WO3 (space group P21/c), substitutional Bi impurity at the W site (BiW) by DD-RSH-CAM -> d_NN(Bi–O) at q = -3 2.13 Å, Bi off-site displacement, q = -3 0.11 Å
ζ-Nb2O5, substitutional Bi impurity at the Nb site (BiNb) by DD-RSH-CAM -> d_NN(Bi–O) at q = +1 2.01 Å, Bi off-site displacement, q = +1 0.21 Å, d_NN(Bi–O) at q = 0 1.98 Å, Bi off-site displacement, q = 0 0.10 Å, d_NN(Bi–O) at q = -2 2.11 Å, Bi off-site displacement, q = -2 0.11 Å
trigonal YOF, substitutional Bi impurity at the Y site (BiY) by HSE06 -> d_NN(Bi–O) at q = +2 2.01 Å, Bi off-site displacement, q = +2 0.14 Å, d_NN(Bi–O) at q = +1 2.15 Å, Bi off-site displacement, q = +1 0.12 Å, d_NN(Bi–O) at q = 0 2.19 Å, Bi off-site displacement, q = 0 0.09 Å